Simulation summary

| Compound | Symmetry | System | Method | Remark | Result |
|---|---|---|---|---|---|
| Ba2VSeS4 | P-1 | gap: HSE06, wavelength: 589, thickness: 500 | r²SCAN+rVV10 with independent particles and HSE06's gap, where absorption reaches 1 per μm | by direct transitions alone, 0.13 eV above the indirect gap | photon energy at α = 1 × 10⁴ cm⁻¹ 2.15 eV |
| Si2BON3 | P-62c | - | AFQMC on cohesion (with the RPA's size correction) | - | AFQMC atomization energy per atom 6.34 eV per atom; correlation share of E_coh 32 % |
| TaMn2Pt3Sb3 | Imm2 | - | r²SCAN | - | mean atomic volume 20.4 A^3/atom |
| Fe2Br5F | C2/c | - | r²SCAN+U+rVV10 | - | density 4.23 g/cm3; signed distance to the hull of all other phases (positive above) 40 meV/atom |
| MnIr2 | Pnma | - | r²SCAN | - | E_f -0.25 eV per atom |
| LuZrNS | R3m | - | GGA-PBE | - | E_f -1.72 eV per atom |
| SiPN3 | Cc | - | HSE06 | - | calculated direct band gap 5.89 eV |
| CsYZnSe3 | Cmcm | - | GGA-PBE | - | net magnetic moment μ 0.00 μB per atom |